Calculated properties

Mg8Cu (I4/mmm) was studied in DFT (r2SCAN), where its distance between the nearest magnesium and copper atoms equals 2.83 angstrom and its smallest magnesium–magnesium separation d_min equals 2.99 angstrom.
trigonal K2NpP2O8 (P-3) was studied in DFT (r2SCAN), where its energy above hull (E_hull) equals 0.0 meV/atom, its cohesion energy equals 5.52 eV per atom, its density ρ equals 3.82 g cm⁻³ and its formation energy with SOC equals -2.786 eV per atom.